First-principles data

Q: What does DFT-r2SCAN give for tetragonal Zr3ScAu4 [I4mm, tetragonal] (remark: doubtful: the cell and its end members may not have kept one structure)?
A: The alloy formation enthalpy from the P4/nmm parent compounds ZrAu and ScAu is 14.58 meV per atom.